Sc5Pt4In in P4/mmm; r2SCAN meta-GGA; real relative permittivity (n² − k²) at 633 nm: -4.4; imaginary part of the relative permittivity at 633 nm: 9.2
La2Pd3CuGe4 in P-4m2; r2SCAN meta-GGA; volume: 19.2 Å³/atom
FeCo2Zn in P4/mmm; r2SCAN meta-GGA; ρλ along the worst axis: 13.7 ×10⁻¹⁶ Ω m²; transport spin polarization: 79 %
K₂VBr₄ in Cmmm; r2SCAN+U+rVV10; electron effective mass m_e* along the c direction: 1.1 m₀; electron effective mass along [100]: 2.8 m₀; electron effective mass along the b axis: 3.5 m₀